First-principles data

- gaseous TiF2(NH2), name: amidodifluorotitanium: PBE0-D3(BJ)//ωB97X-D3(BJ) (remark: not checked against measurements; a ground state's spin is unsure) EA_ad 0.41 eV, first VDE of the corresponding monoanion 0.88 eV
- α-phase Al2O3(0001) surface after hydroxylation, with an areal density of bridging OH of 15.3 nm⁻², reaction O-H* + AlH3(NEtMe2) → O-AlH2(NEtMe2)* + H2 (first ligand exchange), periodic surface cell, 1.37 nm²: ωB97M-V//r2SCAN+rVV10 (remark: not checked against measurements) adsorption energy before reaction, E(adsorbed) − E(separated) -1.16 eV, reaction energy with both reactants and products at infinite separation -1.32 eV, overall reaction energy at the best site found, separated reactants to separated products -1.85 eV, reaction energy excluding product desorption (separated reactants to adsorbed products) -1.43 eV, E_des of the gaseous product 0.11 eV
- the reaction CH2C(CH2)OH* → CH2C(CH2)O* + H* on Ir(111): r2SCAN+rVV10//rev-vdW-DF2 (remark: the same calculation in rev-vdW-DF2 missed its lab check) activation energy from the adsorbed reactant 0.41 eV
- gaseous [ZnMe(NEt2)]2: PBE0-D3(BJ) r(Zn-C) between the central atom and the ligand 1.950 Å, shortest Zn-N distance, centre to ligand 2.040 Å, maximum centre–ligand Zn–N bond distance 2.044 Å, IAO atomic charge at the Zn centre 1.28 e, q_Bader(Zn), central atom 0.98 e, M···M distance (M = central atom) 2.854 Å
- the aqueous cleavage of the Ti-O bond of Ti(OH)3-OTi(OH)3 (a cluster model of TiO2) by two HF, 3 further explicit waters, etchant at 1 mol/L, its parts already together, an alternative to the lowest path found, a path on which the metal first binds the new group: PBE0-D3(BJ)/SMD//B3LYP-D4 (remark: this method missed its lab check; the metal has fewer neighbors than in many solids, so may react far more easily than its film; the metal may hold too few waters; ωB97M-V's barriers on metals are below measured ones; forms with a further bridge, which can be much lower, were left out) activation free energy at 25 °C (largest rise from the reactants or any earlier minimum) 40.8 kJ/mol
- Ti-for-W substitution at the (112)[1-10] symmetric tilt grain boundary in WSi2 with the C11b structure, 0.82 nm² per solute atom: PBEsol (remark: not checked against measurements) change in Griffith work of interfacial separation per solute atom (Rice-Wang, negative if embrittling), solute at the energetically preferred site on either fracture surface 0.18 eV
- one Re atom on free-standing graphene with a divacancy whose 4 rim atoms are replaced by N: r2SCAN+rVV10 (remark: not checked against measurements; leaving the opening costs more) out-of-plane migration barrier through the layer from the landing site 0.05 eV
- amorphous indium gallium oxide with an atomic In:Ga ratio of 1:2, Ga atom (neighbours O at 1.84, 1.85 and 1.87 Å; H at 1.56 Å; nearest metal Ga at 2.96 Å; 1.56 Å from the defect) at an O vacancy holding two H (charge 0; as two H on metals; the missing O was bonded to 4 Ga; nearest metals Ga at 1.6 Å, Ga at 2.1 Å, Ga at 2.3 Å, Ga at 2.3 Å and Ga at 3.2 Å): r2SCAN (remark: such values missed their lab check; a learned potential made the glass) gallium-71 quadrupolar coupling C_Q -16.3 MHz, η_Q 0.44
- reaction MoCl2Br2⁺(g) → MoClBr2(g) + Cl⁺(g): ωB97M-V//ωB97X-D3(BJ) (remark: not checked against measurements) dissociation energy at 0 K 7.53 eV
- Sn–O bond breaking mediated by two HF in the SnO2 model compound Sn(OH)3-OSn(OH)3 in water, 3 additional explicit water molecules, 1 M preassociated etchant, incoming ligand binds to the metal first: ωB97M-V/SMD//B3LYP-D4 (remark: this method missed its lab check; the metal has fewer neighbors than in many solids, so may react far more easily than its film; the metal may hold too few waters; ωB97M-V's barriers on metals are below measured ones; forms with a further bridge, which can be much lower, were left out) activation free energy at 25 °C (largest rise from the reactants or any earlier minimum) 63.5 kJ/mol, log10 of the pseudo-first-order Eyring rate constant per bond in s⁻¹ at 25 °C and 1 mol/L preassociated etchant 1.7
- 5-layer WS2 with AbA BcB AbA BaB AbA stacking, stacking sequence read from the bottom up, capital letters denote anions: optB86b-vdW (remark: not checked against measurements) average electrostatic potential at the atoms of layer 2 relative to those of layer 1 (layers numbered from the bottom) -48.9 mV, average electrostatic potential at the atoms of layer 3 relative to those of layer 2 (layers numbered from the bottom) 56.2 mV, average electrostatic potential at the atoms of layer 4 relative to those of layer 3 (layers numbered from the bottom) -0.3 mV, average electrostatic potential at the atoms of layer 5 relative to those of layer 4 (layers numbered from the bottom) -7.1 mV
- gaseous MoCpBr2, name: dibromo(cyclopentadienyl)molybdenum: r2SCAN-D4//ωB97X-D3(BJ) (remark: not checked against measurements) vertical IE 7.25 eV, IE_ad 7.05 eV, EA_v 1.50 eV, EA_ad 1.72 eV, first VDE of the corresponding monoanion 1.86 eV
- gaseous Mg(OH)(OEt), name: ethoxo(hydroxo)magnesium: ωB97M-V//ωB97X-D3(BJ) ΔE_relax (cation, neutral geometry → cation geometry) -0.40 eV
- H-terminated Ge(111), reaction SnH4(g) + H* → SnH3* + H2(g) (exchange with a surface group; the two bonds swap partners) at a surface Ge atom, periodic surface cell, 1.25 nm²: HSE06-D3(BJ)//r2SCAN+rVV10 with a ωB97M-V cluster correction (remark: not checked against measurements; other bonds change too; the product isn't quite the equation's) reaction energy with both reactants and products at infinite separation 0.32 eV, reaction energy excluding product desorption (separated reactants to adsorbed products) 0.27 eV, E_des of the gaseous product 0.05 eV
- oxidation of the Ge–S bond in the GeS2 cluster model GeH2(OH)-SGeH3 by H2O2 in aqueous solution, 1 M etchant, +3 explicit H2O, multi-step oxidation: ωB97M-V/SMD//B3LYP-D4 (remark: this method missed its lab check) electronic energy of the entrance-channel complex relative to the separated-reactant asymptote -39.2 kJ/mol, electronic energy of the first intermediate relative to the separated reactants (with the bond whole after the oxidant has split) -112.1 kJ/mol, ΔE(TS2, 2 H transfers) relative to separated reactants -104.6 kJ/mol, electronic energy of the second intermediate relative to the separated reactants (with the bond whole after the oxidant has split) -160.0 kJ/mol, electronic energy of the third intermediate relative to the separated reactants (adduct after the oxidant has split) -150.4 kJ/mol, electronic energy of the fourth transition state relative to the separated reactants (Ge-S breaks and H transfer) -137.7 kJ/mol
- aqueous oxidation of the Si-H bond of Si(SiH3)(NH2)(OH)-H (a cluster model of silicon with nitrogen) by HO2⁻, 1 M etchant, +3 explicit H2O, multi-step oxidation: PBE0-D3(BJ)/SMD//B3LYP-D4 (remark: this method missed its lab check; probably overstates the barrier, as another protonated group would leave first) Gibbs free energy of activation ΔG‡ at 25 °C for the greatest climb from the reactants or any previously reached minimum (whether or not on the path) 42.4 kJ/mol, log10 of the Eyring rate constant per bond (s⁻¹) at 25 °C and 1 M etchant 5.4
- non-crystalline HfO2 with 6.7 surface OH groups per square nanometer, HfCl4 adsorbed on a full inhibitor layer of aniline (bound by aniline + OH* → C6H6N* + H2O; 4.2 per nm²), less one molecule per cell,, at a gas pressure of 10 Pa, in a 1.19 nm² simulation cell: transition-state theory on HSE06-D3(BJ)//r2SCAN+rVV10 (remark: not checked against measurements; it binds more strongly between the inhibitors; one patch of a glass that a learned potential made; rates may be too high at low temperature; with estimated vibrations) log10 of the equilibrium site occupancy (fraction of sites) by the intact molecule at 250 °C, neglecting reactions -6.1
- isolated Co adatom on Ti(0001): PBEsol (remark: the same calculation in r2SCAN+rVV10 missed its lab check on metal adatoms; the program warned about an electronic state; functionals disagree on its spin) adsorption energy relative to the free atom (negative = bound) -5.768 eV
- Al7InN8 [#8], Cd atom occupying an Al lattice site, alloy with ordered site occupancy, 2a crystallographic site with 4 adjacent nitrogen atoms, 1.91 Å away on average: DD-RSH-CAM (remark: a lower state may be missing; this method missed its lab check on levels) PL band width W(300 K) for electron capture by the 0 state 0.53 eV
- reaction Mo(Cp)* → Mo* + (Cp)* on Mo(111): RPBE//rev-vdW-DF2 (remark: DFT didn't follow the whole path) activation energy from the adsorbed reactant 1.56 eV
- Be17Ta2 [#166], DFT-r2SCAN optimised crystal structure: r2SCAN + spin-orbit coupling ballistic conductance per unit area across the (0001) plane 0.498 ×10¹⁵ S/m², ballistic conductance per unit area across the (10-10) plane 0.463 ×10¹⁵ S/m², ballistic conductance per unit area across the (11-20) plane 0.459 ×10¹⁵ S/m², ballistic conductance per unit area across the (10-11) plane 0.476 ×10¹⁵ S/m²
- uncovered, distorted (100) face of TaN in its cubic phase, C atom (bonded to 3 H and C) of intact adsorbed EtOH, adsorbed at an areal density of 0.65/nm²: r2SCAN on r2SCAN+rVV10 geometries (remark: the thin slab distorts; the surface is metastable, as it has a lower form; the hole is probably overscreened in this small cell) Bader atomic charge q(C) in the core-hole final state, hole charge counted -1.13 e, adsorbate's uptake of Bader electrons in response to core ionisation (overstates the charge transfer) 0.49
- free pair of neutral potassium and barium atoms, lowest-energy electronic solution found, vs. two non-interacting atoms: scalar-relativistic r2SCAN (remark: not checked against measurements) interatomic potential energy U(r) at r = 1.2 Å 92.59 eV, interatomic potential energy U(r) at r = 1.3 Å 66.23 eV, interatomic potential energy U(r) at r = 1.4 Å 48.07 eV, interatomic potential energy U(r) at r = 1.5 Å 34.85 eV, interatomic potential energy U(r) at r = 1.6 Å 25.53 eV, interatomic potential energy U(r) at r = 1.8 Å 14.02 eV
- (0001)-oriented β-Si3N4 with 6.0 NH2 and 6.0 NH surface species per nm², band of the twist of NH2 bonded to two Si (mixed with the Mo-N stretch of N bonded to Mo and Si; Si-N stretch of N bonded to Mo and Si; the lower in wavenumber of 2 such; one mode per cell) at the reacting site after the step N-MoF5* + NH3 → N-MoF4(NH2)* + HF (earlier: MoF6 binds at N-H and loses F as HF; one surface proton had also moved), supercell cross-section 1.5 nm²: PBEsol (remark: not checked against measurements; the product may have lower forms) out-of-plane IR intensity per cell 170 km/mol
- Ta [Im-3m], randomly placed interstitial N atoms, 12.0 per 100 lattice sites: PBEsol density of states at the Fermi level 0.86 states/(eV atom)
- cubic indium phosphide [#216], P vacancy, defects of charge +1, ignoring scattering from mobile carriers: r2SCAN + T-matrix and Boltzmann transport (remark: this method missed its lab check on dopants that give free carriers; the defect's scattering is probably a little low; rough, as it's largely extrapolated to long waves; a lower structure may have been missed; this charge state may not be the stable one) lattice part of the thermal conductivity at room temperature with 1 × 10²¹ defects per cm³ 4.95 W m-1 K-1
- wurtzite ZnO (0001) slab model (space group P63mc, 2 cation layers, no substrate), 2×2 periodicity, ion pairs adsorbed at 2 per 36 Å², OH⁻ on the positive side and H⁺ on the negative side: r2SCAN on r2SCAN+rVV10 geometries (remark: not checked against measurements; rough, as the bare film leaves this phase) E_ads per charge pair put on the faces of the bare film by taking up H2O (negative if favourable) -0.744 eV
- near-interface C dangling bond with three Si neighbours in SiO2 on the polar 4H-SiC surfaces, 0.8 Å into the 4H-SiC from interface 2, the C face, (000-1), of 4H-SiC against SiO2, total charge +1, reaction: C-H + H in a bond of the channel → bare C + H2: HSE06 (remark: one path at one site in one model; an end point may not be fully relaxed; more than one step, with one saddle converged; this method missed its lab check) reverse energy barrier 0.42 eV
- O_N substitutional defect at the 180° DW on (10-10) in wz-AlN, zigzag wall with the IDB* structure, biaxial strain ⊥ c = -2%, q = +1, wall area 92 Å²/defect: PBEsol on r2SCAN+rVV10 geometries (remark: not checked against measurements; uncorrected for its images' field, which can attract the wall) binding energy of the defect to the domain wall, positive for attraction 0.150 eV, absolute energy difference between the two domains 0.000 eV
- clean (100) surface of silicon with p(2×2) ordering of buckled dimers, O atom (bonded to H and C) of intact adsorbed acetylacetone (enol), adsorbed at an areal density of 0.85/nm²: PBEsol ΔSCF on r2SCAN+rVV10 geometries (remark: not checked against measurements; at best metastable, as a reacted form is lower) core-level O 1s binding-energy shift (relative to O bonded to H and C in gaseous Hacac) -1.67 eV
- the gas-phase dissociation GeH2(OMe2)⁻ (in loosely held pieces) → GeH(OMe2) + H⁻: ωB97M-V//ωB97X-D3(BJ) (remark: not checked against measurements) dissociation energy at 0 K 2.80 eV
- IGZO (InGaZnO4) [#10], W–vacancy complex (W_In–V_Ga), Ga and Zn ordered in rows, charge +2, spin 1, on the In site with 6 O at a mean 2.19 Å, about C1 symmetry, nucleus: O with 2 Ga at 1.89 to 2.17 Å and 2 Zn at 1.98 to 1.99 Å, 4.27 Å from the atom with the most spin: r2SCAN on HSE06 geometries N↑ − N↓ in the atom's Voronoi cell 0.078 electrons